Simulation summary

1. Mn2CaO4 [Cmcm, no. 63]: r2SCAN+U max. atomic-sphere spin moment ms 3.31 Bohr magnetons, energy change from the most favourable altermagnetic order to the most favourable competing order -26 meV per magnetic atom [lab value: Mn2CaO4 (orthorhombic, Pbcm): ordered moment = 3.6 μB (for Mn, 4.2 K)]
2. C2H7CmO8S [P-1, no. 2]: r2SCAN+rVV10 EFG tensor eigenvalue Vzz for S -0.99 ×10²¹ V/m², asymmetry parameter of the electric field gradient at S 0.93, S quadrupolar coupling constant CQ (absolute value) 1.67 MHz, highest nuclear quadrupole resonance frequency of sulfur 0.945 MHz
3. SnGa5In8 [I-4, no. 82]: r²SCAN NN In–Ga separation 2.96 Å, NN In–Sn separation 3.09 Å
4. Zr2CuP [Amm2]: r²SCAN elastic modulus c44 92.0 GPa, elastic modulus c55 97.8 GPa, elastic modulus c66 133 GPa